DFT results

1. Mg7In2Ga (P3m1): r2SCAN meta-GGA ε_2^inter(0.5 eV) 47, ε_2^inter(0.75 eV) 18, ε_2^inter(1 eV) 12, ε_2^inter(1.25 eV) 11, ε_2^inter(1.5 eV) 11, ε_2^inter(2 eV) 66
2. La3YO6 (Ia-3): r2SCAN shifted to the HSE06 gap refractive index in the long-wavelength limit 1.94, electronic contribution to the dielectric constant 3.75, refractive index n (λ = 589 nm) 1.97, Abbe value 37, direct absorption edge (α = 1 μm⁻¹) 4.94 eV, calculated onset–gap separation (E_onset − E_gap) 0.42 eV
3. K6BaI8 (Fm-3m): r2SCAN+rVV10 formation energy relative to the convex hull 25 meV atom⁻¹, cohesive energy 3.04 eV/atom, density 3.34 g/cc, formation energy with SOC -1.734 eV/atom
4. NiPdPuO6 (P-31c): r2SCAN+U O quadrupolar coupling constant C_Q (absolute value) 6.49 MHz, highest-frequency O NQR line 1.72 MHz
5. SrAgZn (C2/m): r2SCAN meta-GGA CIE L* 86, CIELAB a* -3, b* 0.00, C* value in CIELAB color space 3
6. Ca2MgIn2 (P4/mbm): r2SCAN meta-GGA mean Ca Bader volume 16.6 Å³, mean Mg Bader volume 15.7 Å³, mean In Bader volume 48.7 Å³
7. SrScS2F (P4/mmm): r2SCAN meta-GGA ratio of bulk to shear moduli (K/G) 1.70, speed of longitudinal sound waves 6.36 km s⁻¹, shear wave velocity 3.65 km s⁻¹, v_m 4.05 km s⁻¹, Debye temperature θ_D 440 K, minimum lattice contribution to the thermal conductivity 1.0 W m-1 K-1
8. RuOClF (Imm2): r2SCAN+rVV10 magnetization M 0.00 Bohr magnetons per atom
9. LaNiCuGa2 (P4/nmm): r2SCAN meta-GGA nearest-neighbour Ni–Ga distance 2.40 Å, nearest-neighbour Cu–Ga distance 2.50 Å, nearest-neighbour La–Ni distance 3.21 Å
10. SnO2 (Pnma): r2SCAN meta-GGA calculated bandgap 2.17 eV [expt.: SnO2 (P42/mnm): band gap = 3.5 eV (n-type electrode)]
11. NaAg2SeCl8 (P2/m): r2SCAN+rVV10 mean atomic volume 24.1 Å3/atom
12. Ti3NiZn2 (P4/mmm): r2SCAN meta-GGA average Bader charge of Ti 1.17 e, average Bader charge of Ni -1.38 e, average Bader charge of Zn -1.06 e
13. CuAuIn2 (Amm2): r2SCAN meta-GGA copper electric field gradient (V_zz) 3.59 ×10²¹ V/m², EFG asymmetry (Cu) 0.04, Cu quadrupolar coupling constant C_Q (absolute value) 19.1 MHz, highest-frequency Cu NQR line 9.55 MHz
14. WFeSi (Pnma): r2SCAN meta-GGA calculated electronic band gap E_g with SOC included 0.00 eV
15. Mg2Fe3As (R-3m): r2SCAN meta-GGA arsenic electric field gradient (V_zz) -7.18 ×10²¹ V/m², EFG asymmetry (As) 0.00, As quadrupolar coupling constant C_Q (absolute value) 54.0 MHz, highest-frequency As NQR line 27.0 MHz
16. full-Heusler YPd2Bi: r2SCAN meta-GGA ε_2^inter(3 eV) 7.4, ε_2^inter(5 eV) 11